First-principles data

formula & system & theory & remark & result \\
\hline
surface reaction NH$_{3}$_ads + O_ads → NH$_{2}$_ads + OH_ads on Al-terminated Ni$_{2}$Al$_{3}$(10-11) & - & optB88-vdW//rev-vdW-DF2 & the same calculation in rev-vdW-DF2 missed its lab check & activation barrier from the separately adsorbed reactants 0.39 eV \\
reaction Rh(C2H4)2(acac)* → Rh(C2H4)(acac)* + C2H4* on Rh(211) precovered with 11.2 H per nm² & 1.78 nm² cell, acac: acetylacetonate & harmonic transition-state theory on rev-vdW-DF2 & this method missed its lab check on clean surfaces' barriers; DFT didn't follow the whole path; may be too fast, as any rise to the separated fragments isn't counted & log10 of the forward rate constant in s⁻¹ (200 °C) 11.3; log10 of the forward rate constant in s⁻¹ (300 °C) 11.6; log10 of the forward rate constant in s⁻¹ (400 °C) 11.8; log10 of the reaction probability per collision from the gas (300 °C, if the layer doesn't block it) 0.0 \\